{"formula": "asymmetric 52.2° grain boundary (3 -4 0)/(2 -11 10) (Σ75) in CsCl-type IrAl", "xc": "r²SCAN", "remark": "not checked against measurements", "grain boundary energy per unit area [J/m^2]": 1.59}
{"formula": "Σ73 (1 1 12)[1-10] symmetric tilt grain boundary in bcc W", "xc": "RPBE", "remark": "the same calculation in r2SCAN missed its lab check; may depend on the cell's size", "grain boundary energy per unit area [J/m^2]": 1.915}
{"formula": "asymmetric 19° grain boundary in hexagonal close-packed ruthenium with boundary planes (5 2 -7 -16)/(1 5 -6 -17)", "xc": "RPBE", "remark": "not checked against measurements", "grain boundary energy per unit area [J/m^2]": 1.99}
{"formula": "Σ41 (443)[1-10] symmetric tilt grain boundary in bcc Mo", "xc": "GGA-PBEsol", "remark": "the same calculation in r2SCAN missed its lab check", "grain boundary energy per unit area [J/m^2]": 2.064}
{"formula": "the asymmetric 43.2° grain boundary (5 -8 4)/(-10 -2 1) (Σ35) in fcc Ir", "xc": "GGA-PBEsol", "remark": "not checked against measurements", "grain boundary energy per unit area [J/m^2]": 2.27}
{"formula": "Σ83 (119)[1-10] symmetric tilt grain boundary in fcc Al", "xc": "r²SCAN", "remark": "this method missed its lab check", "grain boundary energy per unit area [J/m^2]": 0.595, "interfacial excess volume per unit area [Å]": 0.29}
{"formula": "the asymmetric 48.2° grain boundary (5 -7 1)/(-1 -1 1) (Σ15) in fcc Rh", "xc": "RPBE", "remark": "not checked against measurements; a lower structure may exist", "grain boundary energy per unit area [J/m^2]": 1.29}